Calculated properties

r2SCAN+rVV10 gives Rb$_2$Hg$_3$Sn$_2$F$_{12}$ (space group R$\bar{3}$) a ρ$_{calc}$ of 6.26 g/cc and a cohesive energy per atom of 3.57 eV/atom. DFT (r2SCAN) predicts that CaRhIn$_5$ (space group P4/mmm) has a ρ$_{calc}$ of 7.32 g/cc, a formation energy ΔE$_{cp}$ relative to the most competing phases of 10 meV per atom, a cohesive energy per atom of 3.26 eV/atom and a density of states at the Fermi level of 0.33 per eV per atom. r2SCAN+rVV10 predicts that ruthenium diselenide (space group Pnnm) has a ρ$_{calc}$ of 7.87 g/cc, a formation energy ΔE$_{cp}$ relative to the most competing phases of 21 meV per atom and a cohesive energy per atom of 4.56 eV/atom. Measurements on RuSe2 (Pa-3) find a cohesive energy of 4.59 eV per atom (heats of formation). Measurements on RuSe2 (pyrite, Pa-3) find a density of 8.25 g/cm³. r2SCAN+rVV10 gives Lu$_4$N$_2$Se$_3$ (space group C2/m) a ρ$_{calc}$ of 8.45 g/cc, a formation energy ΔE$_{cp}$ relative to the most competing phases of 45 meV per atom and a cohesive energy per atom of 6.08 eV/atom. DFT (PBEsol) predicts that Ta5Mo2B4C4 (space group Immm) has a ρ$_{calc}$ of 12.67 g/cc and a density of states at the Fermi level of 0.30 per eV per atom. r2SCAN+rVV10 predicts that Na$_2$BeSe$_2$ (space group Ibam) has a ρ$_{calc}$ of 3.41 g/cc, a formation energy ΔE$_{cp}$ relative to the most competing phases of -21 meV per atom and a cohesive energy per atom of 3.46 eV/atom. DFT (r2SCAN) predicts that BiPa$_2$SbO$_8$ (space group I$\bar{4}$m2) has a ρ$_{calc}$ of 9.49 g/cc, a formation energy ΔE$_{cp}$ relative to the most competing phases of 62 meV per atom and a cohesive energy per atom of 6.13 eV/atom. DFT (r2SCAN) predicts that rhombohedral barium bismuthate has a ρ$_{calc}$ of 7.90 g/cc and a cohesive energy per atom of 4.56 eV/atom. Measurements on BaBiO3 (orthorhombic) find a density of 7.88 g/cm³. DFT (r2SCAN) gives Si$_2$TeS$_3$ (space group C2) a ρ$_{calc}$ of 3.01 g/cc, a formation energy ΔE$_{cp}$ relative to the most competing phases of 48 meV per atom and a cohesive energy per atom of 3.96 eV/atom. DFT (r2SCAN) gives Ca$_2$LaH$_2$F$_5$ (space group Imm2) a ρ$_{calc}$ of 4.12 g/cc, a formation energy ΔE$_{cp}$ relative to the most competing phases of 58 meV per atom and a cohesive energy per atom of 4.99 eV/atom. DFT (r2SCAN) gives BaPdSi (space group P2$_1$3) a ρ$_{calc}$ of 6.00 g/cc, a formation energy ΔE$_{cp}$ relative to the most competing phases of -111 meV per atom, a cohesive energy per atom of 4.41 eV/atom and a density of states at the Fermi level of 0.22 per eV per atom. r2SCAN+rVV10 gives CaRu$_2$Al$_2$B (space group P4/mmm) a ρ$_{calc}$ of 5.29 g/cc, a formation energy ΔE$_{cp}$ relative to the most competing phases of 45 meV per atom, a cohesive energy per atom of 5.42 eV/atom and a density of states at the Fermi level of 0.36 per eV per atom. DFT (r2SCAN) gives Y$_2$Mg$_4$Cd$_2$Te (space group I4/mmm) a ρ$_{calc}$ of 4.79 g/cc, a formation energy ΔE$_{cp}$ relative to the most competing phases of 123 meV per atom, a cohesive energy per atom of 2.55 eV/atom and a density of states at the Fermi level of 0.42 per eV per atom. r2SCAN+rVV10 predicts that Cs$_2$PdCl$_5$ (space group I4/mmm) has a ρ$_{calc}$ of 3.57 g/cc, a formation energy ΔE$_{cp}$ relative to the most competing phases of -9 meV per atom and a cohesive energy per atom of 3.18 eV/atom. DFT (PBE) gives Nb5Pt3 (space group C2) a ρ$_{calc}$ of 12.71 g/cc, a formation energy ΔE$_{cp}$ relative to the most competing phases of 53 meV per atom, a cohesive energy per atom of 6.92 eV/atom and a density of states at the Fermi level of 0.84 per eV per atom. DFT (PBEsol) gives CaAlGe (space group P-6m2) a ρ$_{calc}$ of 3.48 g/cc and a density of states at the Fermi level of 0.35 per eV per atom. r2SCAN+rVV10 predicts that AgHg$_2$TaF$_6$ (space group P$\bar{3}$1m) has a ρ$_{calc}$ of 8.49 g/cc, a formation energy ΔE$_{cp}$ relative to the most competing phases of 17 meV per atom, a cohesive energy per atom of 4.20 eV/atom and a density of states at the Fermi level of 0.08 per eV per atom. r2SCAN+rVV10 gives Cs$_2$Pd$_3$Se$_4$ (space group Fmmm) a ρ$_{calc}$ of 5.89 g/cc, a formation energy ΔE$_{cp}$ relative to the most competing phases of -77 meV per atom and a cohesive energy per atom of 3.71 eV/atom. DFT (LDA) gives LiTaNbS4 (space group P2/m) a ρ$_{calc}$ of 5.76 g/cc and a density of states at the Fermi level of 0.42 per eV per atom. DFT (r2SCAN) gives W2Si (space group I4/mcm) a ρ$_{calc}$ of 15.20 g/cc, a cohesive energy per atom of 7.00 eV/atom and a density of states at the Fermi level of 0.537 per eV per atom. DFT (r2SCAN) predicts that CaCd$_2$ (space group Imma) has a ρ$_{calc}$ of 5.64 g/cc, a formation energy ΔE$_{cp}$ relative to the most competing phases of -41 meV per atom, a cohesive energy per atom of 1.78 eV/atom and a density of states at the Fermi level of 0.58 per eV per atom. BEEF-vdW predicts that PbInBr$_3$ (space group R$\bar{3}$) has a ρ$_{calc}$ of 4.45 g/cc. DFT (r2SCAN) gives Li2PbO3 (space group C2/c) a ρ$_{calc}$ of 6.98 g/cc, a formation energy ΔE$_{cp}$ relative to the most competing phases of -36 meV per atom and a cohesive energy per atom of 4.00 eV/atom. DFT (r2SCAN) gives PdSiSe (space group Pca2$_1$) a ρ$_{calc}$ of 6.61 g/cc, a formation energy ΔE$_{cp}$ relative to the most competing phases of 132 meV per atom and a cohesive energy per atom of 4.23 eV/atom.